Calculated properties

Formula; Symmetry; Case; Method; Average outward displacement of the defect's nearest neighbors [angstrom]; Largest host-atom relaxation distance [angstrom]
Ba3SrMg4; P4/mmm; v_{Mg}^0 center (8-fold site), periodic cell with 32 atoms; r2SCAN; -0.002; 0.128